sulfur (S) [Pnnm, No. 58], +3% biaxial strain in the (001) plane, other dimensions held / evGW0@r2SCAN / calculated smallest direct gap 4.264 eV
cesium gold chloride (Cs5AuCl4) [C2/m, No. 12] / HSE06 / calculated smallest direct gap 4.099 eV
Ti6Tl2O [Fm-3m] / vdW-DF-cx (remark: doubtful: the gap is so narrow that the bands may be crossed or inverted) / calculated smallest direct gap 0.146 eV
C22H12S2 [P21], +4.5% shear strain between [010] and [100] / B3PW91 (remark: doubtful: the cells may differ in a second way, such as a distortion that only some of them made, so their differences needn't come from the stated change) / calculated smallest direct gap 2.451 eV
RbKC2O2 [Cmcm], +3% uniaxial strain along [010] / HSE06 / calculated smallest direct gap 3.320 eV / energy relative to the unstrained cell 2.995 meV/atom / uniaxial stress, positive in tension 1.875 GPa
RbVP2O8 [C2/m, No. 12] / PBEsol / calculated smallest direct gap 1.121 eV
strontium cadmium arsenide (SrCd2As2) [P-3m1, No. 164], +1.6% uniaxial strain along [0001] / PBEsol (remark: doubtful: the gap is so narrow that the bands may be crossed or inverted) / calculated smallest direct gap 0.139 eV
barium aluminum oxide (BaAl4O7) [C2/c, No. 15], +2.4% uniaxial strain along [001] / HSE06 / calculated smallest direct gap 5.552 eV / energy relative to the unstrained cell 4.046 meV/atom / uniaxial stress, positive in tension 3.997 GPa